formula  system  theory  distance between Br and its nearest neighbor Li in the 0 charge state [Å]  off-centre displacement of the Br atom at charge 0 [Å]
ferroelectric lithium metatantalate  bromine atom occupying an oxygen lattice site (Br_{O})  HSE06 hybrid DFT  2.27  0.38